| compound | symmetry | functional | remark | total magnetic moment per atom [μB per atom] |
|---|---|---|---|---|
| Zr$_2$VAl$_3$ | Cmcm, orthorhombic | DFT-r2SCAN | - | 0.0 |
| BaMg$_3$Ga$_2$Ge$_2$O$_{10}$Cl$_2$ | P$\bar{1}$, triclinic | DFT-r2SCAN | - | 0.0 |
| Mn$_2$Al$_2$Si | P4/nmm, tetragonal | DFT-r2SCAN | - | 1.0 |
| SrLa23V7O44(CO4) | Pm | DFT-HSE06 | the magnetic order is undecided | 0.2 |